Calculated properties

Y3Ru2Au in P4/mmm / r2SCAN / V/N: 21 Å^3/atom